compound & system & theory & remark & core-level C 1s binding-energy shift (relative to C bonded to 2 H, C and Ga in gaseous GaEt3) [eV] \\
\hline
amorphous HfO$_2$ bearing 6.7 OH groups per square nanometer & C atom (bonded to 2 H, C and Ga; one of 3 alike) of intact adsorbed GaEt3, at a coverage of 0.84/nm² & HSE06 ΔSCF on r2SCAN+rVV10 geometries & not checked against measurements; one small patch, and a learned potential made the glass & -2.01 \\